cubic Dy$_6$Ni$_{16}$Si$_7$ (Fm$\bar{3}$m)
functional: r²SCAN
ρ: 8.42 g/cm³
E$_{hull}$ (compound itself excluded from the hull): 209 meV/atom
density of states at the Fermi level: 0.56 per eV per atom

MgZr8Al2Pb3SnN4 (Pmn21)
functional: r²SCAN
ρ: 7.42 g/cm³
E$_{hull}$ (compound itself excluded from the hull): 90 meV/atom
cohesive energy E$_c$: 5.47 eV atom⁻¹
density of states at the Fermi level: 0.38 per eV per atom

γ-Nb4N3 (I4/mmm)
functional: r²SCAN
ρ: 8.25 g/cm³
E$_{hull}$ (compound itself excluded from the hull): 80 meV/atom
cohesive energy E$_c$: 6.86 eV atom⁻¹
density of states at the Fermi level: 0.35 per eV per atom
lab value: NbN0.75 (alloy, tetragonal, I4/mmm): density 8.32 g/cm³ (300 K, 42.9 at.% N)

cubic La$_3$Pt$_3$Bi$_4$ (I$\bar{4}$3d)
functional: r2SCAN+rVV10
ρ: 11.60 g/cm³
E$_{hull}$ (compound itself excluded from the hull): 9 meV/atom
cohesive energy E$_c$: 5.15 eV atom⁻¹
density of states at the Fermi level: 0.76 per eV per atom